Simulation summary

| formula | system | theory | remark | 298 K reaction enthalpy [eV] |
|---|---|---|---|---|
| reaction MoBr4(g) + 3 SiH4(g) → MoSi2(s) + SiBr4(g) + 6 H2(g) | - | ωB97M(2) with measured sublimation enthalpies and rev-vdW-DF2's formation energy of the solid | the same calculation in ωB97M-V missed its lab check | -4.64 |
| reaction Pt(acac)2(g) + 4 chd(g) → Pt(s) + 2 Hacac(g) + 4 C6H6(g) + 3 H2(g) | Hacac: acetylacetone (enol), acac: acetylacetonate, chd: 1,3-cyclohexadiene | ωB97M(2) with measured sublimation enthalpies | the same calculation in ωB97M-V missed its lab check | -2.58 |
| the reaction MoO2(acac)2(g) + H2(g) → Mo(s) + 6 CO(g) + 4 CH4(g) | acac: acetylacetonate | ωB97M(2) with measured sublimation enthalpies | the same calculation in ωB97M-V missed its lab check | 2.99 |
| Co(CO)4(g) + 2 SiH3CH3(g) → CoSi2(s) + 4 CO(g) + 2 H2(g) + 2 CH4(g) | - | ωB97M(2) with measured sublimation enthalpies and rev-vdW-DF2's formation energy of the solid | the same calculation in ωB97M-V missed its lab check | 0.79 |
| the reaction 1/2 [RhCl(CO)2]2(g) + 1/2 H2O(g) → Rh(s) + 1/2 CO2(g) + 3/2 CO(g) + HCl(g) | - | ωB97M(2) with measured sublimation enthalpies | the same calculation in ωB97M-V missed its lab check | 0.93 |
| tungsten growth reaction W(CO)6(gas) + 18/5 CH3CH(CH3)OH(gas) → W(solid) + 24/5 CH3C(CH3)O(gas) + 12/5 CO2(gas) | - | CCSD(T) with measured sublimation enthalpies | - | -0.45 |
| reaction 5 TiCpCl3(g) + 27/2 Si2Cl6(g) + 5/2 H2(g) → Ti5Si3(s) + 24 SiCl4(g) + 5 CpH(g) | - | ωB97M(2) with measured sublimation enthalpies and rev-vdW-DF2's formation energy of the solid | the same calculation in ωB97M-V missed its lab check | 2.10 |
| reaction 5 MoH2Cp2(g) + 3 SiCl4(g) + 28/3 H2(g) → Mo5Si3(s) + 50/3 CH3CCH(g) + 12 HCl(g) | - | CCSD(T) with measured sublimation enthalpies and rev-vdW-DF2's formation energy of the solid | - | 23.46 |
| reaction NiCp(NO)(g) + 1/2 (CH3)3CNH2(g) → Ni(s) + 9/4 C2H4(g) + 3/2 HCN(g) + CO(g) | - | ωB97M-V with measured sublimation enthalpies | this method missed its lab check | 0.02 |
| the reaction Ir(acac)(CO)2(g) + 27/2 O3(g) → Ir(s) + 7 CO2(g) + 27/2 O2(g) + 7/2 H2O(g) | acac: acetylacetonate | CCSD(T) with measured sublimation enthalpies | - | -51.14 |
| reaction Ni(iPr-amd)2(g) + AlH3(N(CH3)3)(g) → NiAl(s) + 2 CH3CH(CH3)NC(CH3)NC(CH3)CH3(g) + N(CH3)3(g) + 5/2 H2(g) | iPr-amd: N,N'-diisopropylacetamidinate | ωB97M-V with measured sublimation enthalpies and rev-vdW-DF2's formation energy of the solid | this method missed its lab check | -0.55 |
| reaction ScCp3(g) + SiH3N(CH3)2(g) → ScSi(s) + 3 CpH(g) + CH3NCH2(g) + 1/2 H2(g) | - | CCSD(T) with measured sublimation enthalpies and rev-vdW-DF2's formation energy of the solid | - | 3.01 |
| reaction NbCp(CO)4(g) + 4 SiH3Cl(g) → NbSi2(s) + 2 SiH2Cl2(g) + 5/3 CH3CCH(g) + 4 CO(g) + 19/6 H2(g) | - | CCSD(T) with measured sublimation enthalpies and rev-vdW-DF2's formation energy of the solid | - | 1.85 |
| reaction Ru(EtCp)2(g) + Al(C2H5)3(g) → RuAl(s) + 11/6 EtCpH(g) + 7/2 C2H4(g) + 1/6 CH4(g) | EtCpH: 1-ethylcyclopentadiene | CCSD(T) with measured sublimation enthalpies and rev-vdW-DF2's formation energy of the solid | - | 1.63 |
| reaction Cu(hfac)(vtms)(g) + 1/2 CH3CH2OH(g) → Cu(s) + Hhfac(g) + vtms(g) + 1/2 CH3CHO(g) | Hhfac: hexafluoroacetylacetone (enol), hfac: hexafluoroacetylacetonate, vtms: vinyltrimethylsilane, SiC5H12 | ωB97M(2) with measured sublimation enthalpies | the same calculation in ωB97M-V missed its lab check | 0.76 |